DFT results

When ordered MgSn0.5Ge0.5O3 in Cm ((100) plane strained biaxially by -1.6%) is calculated with rigid-ion Morse (force field), the energy relative to the unstrained cell is 3.898 meV/atom and the mean in-plane stress, positive in tension is -3.333 GPa.
We ran EDIP (force field) on 4H-carborundum ([11-20]–[1-100] shear strain: +1.2%) and found that its energy relative to the unstrained cell is 0.717 meV/atom and its shear stress is 1.839 GPa.